Cd7ZnS7Te (space group No. 160), In_{Cd} (site 4 of 7), 1 in every 21 substituted; r2SCAN meta-GGA; calculated gap between the highest occupied and lowest unoccupied levels 0.000 eV
Ga2AlAsSe3 (space group No. 8), (010) surface, film thickness 9.7 Å; MGGAC (remark: doubtful: the cell's symmetry or starting geometry may have kept it from a lower structure); EA 4.08 eV